{"compound": "film of cubic SrMg(110) on B2 YAg(110)", "method": "r2SCAN+rVV10", "ideal work of separation [J/m2]": 1.47, "shortest nearest-neighbor distance across the interface [Å]": 2.97, "CPD [eV]": -0.430}
{"compound": "film of hexagonal Sc5Ge3(0001) on cubic GaP(111)B", "method": "r2SCAN+rVV10", "shortest nearest-neighbor distance across the interface [Å]": 2.49, "dipole-induced potential shift at the interface [eV]": -1.39}
{"compound": "film of monoclinic Ni3Sn4(001) on tetragonal InGaP2(001) [zincblende (100)]", "method": "r2SCAN+rVV10", "remark": "this method failed a lab check: work of separation", "ideal work of separation [J/m2]": 1.21}
{"compound": "VN/Si(100) interface", "method": "r2SCAN with HSE06 band edges", "remark": "this method failed a lab check: a barrier's change between two nitrides or other such compounds on Si or Ge", "Schottky barrier to the conduction band [eV]": 0.718, "Schottky barrier to the valence band [eV]": 0.401}
{"compound": "film of rhombohedral Y2C(0001) on cubic TiN(100)", "method": "r2SCAN+rVV10", "ideal work of separation [J/m2]": 1.98, "shortest nearest-neighbor distance across the interface [Å]": 2.46, "CPD [eV]": 1.29}
{"compound": "film of monoclinic Ga4GeO8(20-1) on hexagonal MgTe(11-20), lattice match 4", "method": "r2SCAN+rVV10", "ideal work of separation [J/m2]": 0.628, "shortest nearest-neighbor distance across the interface [Å]": 1.95, "dipole-induced potential shift at the interface [eV]": 0.939}
{"compound": "2D heterostructure TiNBr/PtTeS", "method": "HSE06 with r2SCAN's spin-orbit shift", "calculated band gap of PtTeS [eV]": 1.23, "calculated band gap of TiNBr [eV]": 1.60}
{"compound": "cubic SrTiO3(110) with a palmierite-type Ba3V2O8(01-12) overlayer", "method": "r2SCAN+rVV10 with HSE06 band edges", "valence band offset ΔEv (positive if lower in SrTiO3) [eV]": -0.602, "conduction band offset ΔEc (positive if lower in SrTiO3) [eV]": 1.40}
{"compound": "film of olivine-type Ca2GeO4(100) on tetragonal BaS3(101), lattice match 2", "method": "r2SCAN+rVV10", "ideal work of separation [J/m2]": 0.768, "shortest nearest-neighbor distance across the interface [Å]": 2.64, "dipole-induced potential shift at the interface [eV]": -1.23}
{"compound": "amorphous HfO2 with an Ir3Ba overlayer", "method": "r2SCAN", "remark": "a learned potential made the glass", "work function of the separated electrode [eV]": 2.37, "unrelaxed work of adhesion [J/m2]": 2.14}
{"compound": "film of hexagonal CuS(0001) on monoclinic Bi2Se3O10(110)", "method": "r2SCAN+rVV10", "shortest nearest-neighbor distance across the interface [Å]": 2.05}
{"compound": "film of γ′-Cu3Al(100) on fcc Au(111)", "method": "r2SCAN+rVV10", "ideal work of separation [J/m2]": 2.70, "shortest nearest-neighbor distance across the interface [Å]": 2.52, "CPD [eV]": -0.345}
{"compound": "Fm-3m BaSe(100) on P42/mnm SnO2(110)", "method": "r2SCAN+rVV10 with HSE06 band edges", "valence band offset ΔEv (positive if lower in SnO2) [eV]": 2.95, "conduction band offset ΔEc (positive if lower in SnO2) [eV]": 2.76}
{"compound": "rhombohedral TiCrC2", "space_group": "R-3m, No. 166", "method": "r2SCAN", "area of the smallest commensurate cell on diamond(001) with at most 2% strain [Å²]": 76, "epitaxial strain on diamond(001) (best simple lattice match) [%]": 9.0}
{"compound": "bcc Nb(110) on top of monoclinic ScAl3N4(010) [wurtzite (11-20)]", "method": "r2SCAN+rVV10 with HSE06 band edges", "remark": "this method failed a lab check: a barrier's change between two metals on one substrate", "Schottky barrier to the conduction band [eV]": 1.94, "Schottky barrier to the valence band [eV]": 3.10}
{"compound": "hexagonal LaCu2(0001) on top of ilmenite-type CaSnO3(0001)", "method": "r2SCAN+rVV10 with HSE06 band edges", "remark": "this method failed a lab check: a barrier's change between two metals on one substrate", "Schottky barrier to the conduction band [eV]": -0.593, "Schottky barrier to the valence band [eV]": 5.40}